Crystal & Case & Method & Remark & Result \\
\hline
a-InGaZnO$_{4}$ & O atom (neighbours Ga at 1.91 Å (which has 4 O), Zn at 2.10 Å (4 O), In at 2.17 Å (4 O), Zn at 2.19 Å (4 O); 2.59 Å from the defect) at interstitial H (charge 0; as H on metal; nearest metals Zn at 1.8 Å, Zn at 2.7 Å, Ga at 3.0 Å, Ga at 3.3 Å and Ga at 3.3 Å) & LAK on r2SCAN geometries & a learned potential made the glass; this form is never the stable one in HSE06 & ¹⁷O isotropic hyperfine coupling constant -32.6 MHz; smallest-magnitude principal component of the oxygen-17 hyperfine interaction -21.7 MHz; principal ¹⁷O HFCC (middle in magnitude) -22.2 MHz; principal ¹⁷O hyperfine coupling constant of largest magnitude -53.9 MHz \\
a-SiO$_{2}$ slab with 4.1 surface OH per nm² & reaction O-H* + Ru(EtCp)2 → O-Ru(EtCp)* + EtCpH (Ru(EtCp)2 = bis(ethylcyclopentadienyl)ruthenium) at a full inhibitor layer of butyl(dimethylamino)dimethylsilane (bound by SiMe2(nBu)(NMe2) + H* → SiC6H15* + C2H7N; 2.1 per nm²), in-plane cell area 1.45 nm², pressure of the gas 10 Pa & transition-state theory on optB88-vdW//r2SCAN+rVV10 & not checked against measurements; one patch of a glass that a learned potential made; the separated products may be too high; the slab has a lower form; with estimated vibrations & Arrhenius-form activation energy for release of the gaseous product from the surface at 250 °C 0.91 eV; log10[k$_{des}$(product) (s⁻¹)] at 250 °C 9.0 \\